Calculated properties

Ge2Si (space group C2/m, no. 12), (1 0 0) face, 5.9 Å thick hydrogen-passivated film by DFT (r2SCAN) => IP 4.70 eV
cubic perovskite CsCdF3, neutral point defect V_Cd, 35-atom supercell by DFT (PBE) => net spin magnetization integrated over the cell 1.996 Bohr magnetons, highest spin moment of any atom 0.084 Bohr magnetons
As3P (space group R-3m, no. 166) by DFT (LDA) => c33 69.06 GPa, c44 61.19 GPa
rhombohedral CrBr3, sheet, 2 layers thick by DFT (LDA) => highest spin moment of any atom 2.992 Bohr magnetons
rutile TiO2 by DFT (PBEsol) => formation enthalpy -3.14 eV atom⁻¹ [measured: formation enthalpy -939.73 kJ/mol (rutile, 298.15 K)]
lonsdaleite-type Sn by DFT (PBEsol) => unit-cell parameter a 4.610 Å, cell parameter along the c axis 7.570 Å, mass density 5.658 g/cm3, average nearest-neighbor distance 2.825 Å, smallest separation between two non-hydrogen atoms 2.825 Å [measured: Sn (white (β), I41/amd): density 7.28 g/cm³ (298 K)]
Mo3TlTe3 (space group P63/m, no. 176), (0001) face, 4.6 Å thick film by DFT (PBEsol) => work function 4.51 eV
rutile-type MgF2, neutral point defect V_F, 24-atom host supercell, F-rich regime by PBE+D3(BJ) (remark: doubtful: a missing or small moment may come from starting with too little spin, or none) => defect formation energy 7.56 eV